Within HSE06-D3(BJ)//r2SCAN+rVV10, the reaction O-Sn(NMe2)3* + O3 → O-Sn(NMe2)2(NMeCH2-OOOH)* (oxidant's insertion; following O-H* + Sn(NMe2)4 → O-Sn(NMe2)3* + HNMe2; the grafted Sn is bonded to one O and one OH of the surface) on hydroxylated rutile SnO2(110), with 4.7 terminal OH and 4.7 bridging OH per nm² (1.29 nm² cell) (remark: not checked against measurements; an electron probably moves on adsorption; sensitive to the slab's thickness; the starting surface has a lower form; the surface has already gained unpaired spins) is found to have an adsorption energy before reaction (negative if bound) of -0.67 eV.
the reaction cyclo[CH(SiI$_{3}$)CHCHCHCH]* → cyclo[CH(SiI$_{2}$)CHCHCHCH]* + I* on Ni/Si-terminated NiSi(010) (axes b < a < c) was studied in rev-vdW-DF2 (remark: not checked against measurements; a bond is so stretched that an adsorbate may be little more than its pieces), where its reaction energy with each species adsorbed separately equals -1.61 eV.
Within r2SCAN on HSE06 geometries, a complex of a substitutional Y impurity at the Al site and a substitutional Zn impurity at the Al site in alpha-Al$_{2}$O$_{3}$ (space group R$\bar{3}$c) (charge 0, spin 1/2, about C1 symmetry, nucleus: O with 4 Al at 1.86 to 2.00 Å, 2.48 Å from the atom with the most spin) (remark: in a test radical the isotropic part was over 25% off the all-electron value) is found to have a ¹⁷O hyperfine coupling (A$_{xx}$ + A$_{yy}$ + A$_{zz}$)/3 of -16.0 MHz and an A$_{dip}$(¹⁷O) (A∥ = A$_{iso}$ + 2A_dip) of -16.3 MHz.
Nb on Ga's site in beta-Ga2O3 (space group C2/m) (charge +1, spin 1/2, on the Ga site with 6 O at a mean 2.00 Å, about Cs symmetry, nucleus: Ga with 4 O at 1.82 to 1.85 Å, 3.35 Å from the atom with the most spin, mean of 2 alike) was studied in HSE06 (remark: the isotropic part lacks core polarization), where its Fermi contact term for ⁶⁹Ga equals 66.0 MHz and its Ga-69 dipolar hyperfine constant A$_{dip}$ (A∥ = A$_{iso}$ + 2A_dip) equals 2.38 MHz.